Calculated properties

crystal & space group & method & remark & reciprocal of the direction-averaged inverse hole effective mass [m_0] \\
\hline
Ag1 Cu1 Ga2 O4 & P-6m2 & LDA & doubtful & 5.411 \\
C$_{4}$H$_{4}$I$_{2}$ZnN$_{2}$ & C2/c & LDA & - & 0.644 \\